Simulation summary

crystal, space group, method, volume [A^3/atom]
IrBeB3, Pmn21, HSE06, 8.2
tetragonal ordered AgIn0.5Ga0.5Te2, "I-4, tetragonal", r2SCAN, 32.4
orthorhombic cesium yttrium antimonide Cs3YSb2, "Ibam, orthorhombic", r2SCAN, 51.3
tetragonal neodymium nickel antimonide NdNi2Sb2, "I4/mmm, tetragonal", r2SCAN, 20.0
orthorhombic F17 H8 Li8 Mg6 Rb5, "Amm2, orthorhombic", r2SCAN+rVV10, 11.2
rhombohedral tin rhenium oxide SnReO3, "R-3, rhombohedral", r2SCAN+rVV10, 14.3
CsPr2LuI2O12, P-3, r2SCAN0, 16.3
monoclinic intermetallic Zr5ReOs4, "C2/m, monoclinic", r2SCAN, 17.6